First-principles data

K$_{2}$Mn$_{2}$O$_{3}$ in #14
functional: r²SCAN
largest atomic magnetic moment: 3.78 Bohr magnetons
magnetic polarization J: 0.00 T
FM stabilisation energy against the most favourable competing order: -165 meV per magnetic atom

FeO(SO$_{4}$) in #85
functional: r2SCAN+U
largest atomic magnetic moment: 3.42 Bohr magnetons
magnetic polarization J: 0.62 T
absolute spin polarisation at the Fermi level: 95 %
FM stabilisation energy against the most favourable competing order: -8 meV per magnetic atom